DFT results

TeSeO4 (space group P21); r²SCAN+rVV10; least principal static permittivity 20.90